Task: estimate the r2SCAN molecular dynamics result for one impact of a neutral 25 eV Ar atom on amorphous SiO$_{2}$ bearing 2.1 trimethylsiloxy (OSiMe3) groups and 2.1 OH groups per nm² (normal incidence (θ = 0°), target point 0.1 Å from the highest Si atom, passing 1.55 Å from H 1.8 Å above the top and 1.67 Å from H 1.9 Å above the top, slab held at 0 K, depth below the uppermost host atom (negative values above it)) (remark: one trajectory, not a mean; a learned potential made the glass).
Answer: projectile depth position (t = 49.1 fs) -1.43 Å, projectile depth position (t = 72.6 fs) -1.97 Å, projectile depth position (t = 94.1 fs) -2.50 Å and projectile depth position (t = 115.6 fs) -3.04 Å

Q: What does DD-PBE0 on HSE06 geometries give for a complex of O-site C and Hf-site Ti (C$_{\mathrm{O}}$–Ti$_{\mathrm{Hf}}$) in m-HfO$_{2}$ (charge +1, spin 1/2, on the O site with 3 Hf at a mean 2.08 Å, about C1 symmetry, nucleus: Ti with 1 C at 1.96 Å and 6 O at 1.99 to 2.23 Å, part of the defect, 1.96 Å from the atom with the most spin) (remark: transition-metal guests' couplings missed their lab check; this charge is never the stable one; the orbital term is left out, and may be large)?
A: The A$_{dip}$(⁴⁷Ti) (A∥ = A$_{iso}$ + 2A_dip) is 2.61 MHz.